Co2FeSi (Fm-3m), neutral Fe-on-Co antisite, 32-atom cell; PBEsol; mean radial shift ⟨Δr⟩ of the defect's first neighbours (negative if inward) -0.011 angstrom; largest displacement of a host atom 0.016 angstrom
MgCr2O4 (I41/amd), neutral Mg vacancy, 28-atom cell; r2SCAN; mean radial shift ⟨Δr⟩ of the defect's first neighbours (negative if inward) 0.108 angstrom; largest displacement of a host atom 0.111 angstrom
ordered Ge$_{2.5}$Si$_{0.5}$N$_4$ (Pm, monoclinic), Va$_{\mathrm{N}}^{0}$ (site 6 of 8), 28-atom cell; PBEsol; mean radial shift ⟨Δr⟩ of the defect's first neighbours (negative if inward) -0.101 angstrom; largest displacement of a host atom 0.133 angstrom
In1 Sc2 (P6$_3$/mmc, hexagonal), Va$_{\mathrm{In}}^{0}$, 36-atom cell; PBE; mean radial shift ⟨Δr⟩ of the defect's first neighbours (negative if inward) -0.190 angstrom; largest displacement of a host atom 1.312 angstrom